compound  space group  system  theory  remark  result
Nb$_6$FeSn$_2$  P31m  Cd$_{\mathrm{Sn}}$ center, 1 out of 6  mBEEF  doubtful: it includes the strain energy of another functional's geometry  substitutional energy 1.6 eV
Ti2WCo3Ge3  Amm2  -  MACE-MPA-0 (machine-learned potential)  without LO-TO splitting  highest Γ-point phonon frequency 301 cm^-1
Sr$_2$MnO$_3$F  P4/nmm  (100) slab, 7.6 Å thick film  optB88-vdW  not the ground state  maximum spin magnetic moment on a single atom 3.528 Bohr magnetons
IrPt3  Pm-3m  -  PET-OMat-S (machine-learned potential)  -  formation energy per atom 0.1 eV per atom